Calculated properties

fluorinated monoclinic HfO2(-111), with 18.3 F per nm², then modified (O replaced by 2 F: 2.3 per nm²), recoil ejection of HfF4 from the surface, recoil of 10.42 eV along the outward normal given to the entire HfF4 group with the ligands it shares with neighbours, 3 Hf–F and 2 F–Hf surface bonds, Hf 1.52 Å beneath the top atom, cell area 1.31 nm², 0 K, one trajectory / r2SCAN molecular dynamics (remark: may be off, as the trajectory didn't conserve energy well) / outward z-displacement of HfF4 at time 286.74 fs 3.51 Å / outward z-displacement of HfF4 at time 398.74 fs 4.01 Å / outward z-displacement of HfF4 at time 436.27 fs 4.50 Å